First-principles data

formula, system, method, remark, core-level Si 2p binding-energy shift (relative to the mean line inside the Si) [eV]
SiO2 on Si(110) (model 2), Si atom (bonded to 3 O at 1.61 to 1.65 Å and 1 Si at 2.35 Å; 1.1 Å into the amorphous SiO2 from the interface) in a stack, HSE06 ΔSCF, atoms' shifts narrowly missed their lab check; one small model of the interface; the frozen core made Si's shifts 12% too large in test molecules; includes this model's interface dipole, 2.57